First-principles data

| formula | symmetry | system | functional | remark | result |
|---|---|---|---|---|---|
| Y3AuAl3Ge2 | P-62m | (10-10) surface, 18.1 Å film | r²SCAN | - | work function 2.86 eV |
| YScAs (yttrium scandium arsenide) | P4/nmm | - | MS-PBEl | doubtful: it includes the strain energy of another functional's geometry | energy of formation -1.08 eV per atom |
| thorium(IV) nitride | R-3m | neutral missing Th atom (VTh) (6-fold site), supercell size: 28 atoms | r²SCAN | doubtful | net spin moment of the cell 0.417 μB; largest spin moment on one atom 0.045 μB |
| Y3Sc2In2N7 (yttrium scandium indium nitride) | Imm2 | neutral O interstitial (O_i), 28-atom supercell, referenced to the pure elements | r²SCAN | - | defect formation energy -0.07 eV |